Simulation summary

SnCaCl4 in C2/m, #12, under biaxial strain of +1.2% in the (100) plane by r2SCAN+rVV10 -> strain energy per atom 1.052 meV atom⁻¹, mean in-plane normal stress in the tension-positive convention 0.575 GPa
cubic SnSrO3, +3% biaxial (111) strain at constant perpendicular cell length by rigid-ion Morse (force field) -> strain energy per atom 25.75 meV atom⁻¹, mean in-plane normal stress in the tension-positive convention 9.525 GPa
CoPtFe3Mn3 in P4mm, #99, under biaxial strain of -0.75% in the (001) plane by SevenNet-l3i5 (machine-learned potential) -> strain energy per atom 0.912 meV atom⁻¹, mean in-plane normal stress in the tension-positive convention -1.726 GPa
Y6Si2PTe3 in C2/m, +1% biaxial strain in the (001) plane by PET-OMat-S (machine-learned potential) -> strain energy per atom 1.861 meV atom⁻¹, mean in-plane normal stress in the tension-positive convention 1.100 GPa
FeCoPd6 in P4/mmm, -2.25% biaxial strain in the (001) plane, other dimensions held by EAM (force field) -> strain energy per atom 19.83 meV atom⁻¹, mean in-plane normal stress in the tension-positive convention -10.54 GPa
Ni5Pd2Co5 in C2/m, #12, under biaxial strain of -3% in the (010) plane by EAM (force field) -> strain energy per atom 12.98 meV atom⁻¹, mean in-plane normal stress in the tension-positive convention -6.364 GPa
Au4Ti in I4/m, #87, +2% biaxial (001) strain at constant perpendicular cell length by PET-MAD-S 1.6 (machine-learned potential) -> strain energy per atom 11.14 meV atom⁻¹, mean in-plane normal stress in the tension-positive convention 5.059 GPa
Cu2Co5Ru in P-6m2, #187, under +2.25% shear between [11-20] and [0001] by MACE-MPA-0 (machine-learned potential) -> strain energy per atom 1.214 meV atom⁻¹, shear component of the stress tensor 1.467 GPa
bcc Cr, under +6.75% shear between [001] and [110] by ADP (force field) -> strain energy per atom 21.77 meV atom⁻¹, shear component of the stress tensor 9.708 GPa
MoV3Nb2 in R-3m, #166, under biaxial strain of -3% in the (0001) plane by PBEsol -> strain energy per atom 25.05 meV atom⁻¹, mean in-plane normal stress in the tension-positive convention -8.985 GPa
GaInAs2 in P3m1, #156, under biaxial strain of +0.8% in the (10-10) plane by PBEsol -> strain energy per atom 1.039 meV atom⁻¹, mean in-plane normal stress in the tension-positive convention 0.911 GPa
GaSc2Sb in Cmcm, #63, uniaxial [001] strain of -1.2% by CHGNet 0.3.0 (machine-learned potential) -> strain energy per atom 0.278 meV atom⁻¹, applied uniaxial stress (σ > 0 for tension) -0.265 GPa
Au2InGa2 in P63/mmc, +3% uniaxial strain along [0001] by optB86b-vdW (remark: doubtful) -> strain energy per atom 6.015 meV atom⁻¹
HgCdSTe in P3m1, #156, +1.5% biaxial (11-20) strain at constant perpendicular cell length by r2SCAN -> strain energy per atom 3.964 meV atom⁻¹, mean in-plane normal stress in the tension-positive convention 1.496 GPa
Au8Ag3 in C2/m, -1.5% biaxial strain in the (001) plane by PET-MAD-S 1.6 (machine-learned potential) -> strain energy per atom 2.803 meV atom⁻¹, mean in-plane normal stress in the tension-positive convention -1.645 GPa
KLiCrO4 in I-4, +2% biaxial strain in the (001) plane by PBEsol -> strain energy per atom 1.133 meV atom⁻¹, mean in-plane normal stress in the tension-positive convention 0.622 GPa
Sc4BSb2 in I4/mmm, #139, -3% biaxial (100) strain at constant perpendicular cell length by r2SCAN (remark: doubtful) -> strain energy per atom 28.19 meV atom⁻¹
Ga5As2Sb3 in I-4m2, +1.6% uniaxial strain along [110] by GAM -> strain energy per atom 1.177 meV atom⁻¹, applied uniaxial stress (σ > 0 for tension) 0.958 GPa
β-WB in Cmcm, #63, under biaxial strain of +1.2% in the (001) plane by PET-OMAD-S (machine-learned potential) -> strain energy per atom 4.086 meV atom⁻¹, mean in-plane normal stress in the tension-positive convention 5.066 GPa
Sc2PSe in Pmmn, #59, +1.5% biaxial (001) strain at constant perpendicular cell length by PET-OMat-S (machine-learned potential) -> strain energy per atom 5.579 meV atom⁻¹, mean in-plane normal stress in the tension-positive convention 2.921 GPa
B7As3Sb4 in R3, #146, -3.6% biaxial (0001) strain at constant perpendicular cell length by PBEsol (remark: doubtful: two programs disagree under PBEsol) -> strain energy per atom 44.96 meV atom⁻¹
MoAu4 in C2/m, -1% biaxial strain in the (010) plane by PET-OMat-S (machine-learned potential) -> strain energy per atom 1.125 meV atom⁻¹, mean in-plane normal stress in the tension-positive convention -1.092 GPa
La2CoGa8 in P4/mmm, -2% uniaxial strain along [100] by PET-OMat-S (machine-learned potential) -> strain energy per atom 2.852 meV atom⁻¹, applied uniaxial stress (σ > 0 for tension) -2.301 GPa
POI3 in Pmn21, +1% uniaxial strain along [001] by PET-MAD-S 1.6+D3(BJ) (machine-learned potential) -> strain energy per atom 0.086 meV atom⁻¹, applied uniaxial stress (σ > 0 for tension) 0.072 GPa
Co4SrBaP8 in P4/mmm, #123, under biaxial strain of +2% in the (001) plane by PBEsol (remark: doubtful) -> strain energy per atom 8.634 meV atom⁻¹
delafossite InAgO2 in R-3m, #166, under biaxial strain of -2% in the (11-20) plane by PBEsol -> strain energy per atom 9.928 meV atom⁻¹, mean in-plane normal stress in the tension-positive convention -5.320 GPa
α-Zn3P2 in P42/nmc, +1.2% uniaxial strain along [001] by PET-OMat-S+D3(BJ) (machine-learned potential) -> strain energy per atom 0.579 meV atom⁻¹, applied uniaxial stress (σ > 0 for tension) 0.863 GPa
AlCuZr in Imma, #74, uniaxial [010] strain of +1.5% by PET-OMAD-S (machine-learned potential) -> strain energy per atom 1.894 meV atom⁻¹, applied uniaxial stress (σ > 0 for tension) 2.545 GPa
TiZr3O8 in P-43m, #215, under biaxial strain of -2.4% in the (001) plane by rigid-ion Morse (force field) -> strain energy per atom 24.76 meV atom⁻¹, mean in-plane normal stress in the tension-positive convention -15.63 GPa
Co2LaB2 in I4/mmm, #139, under uniaxial strain of +3% in the [001] direction, other dimensions fixed by r2SCAN (remark: doubtful) -> strain energy per atom 6.958 meV atom⁻¹
CuPN2 in I-42d, -0.8% biaxial strain in the (100) plane by vdW-DF-cx -> strain energy per atom 1.200 meV atom⁻¹, mean in-plane normal stress in the tension-positive convention -2.454 GPa
NbZnAgO4 in I-4, #82, under biaxial strain of -0.75% in the (001) plane by r2SCAN -> strain energy per atom 0.240 meV atom⁻¹, mean in-plane normal stress in the tension-positive convention -0.226 GPa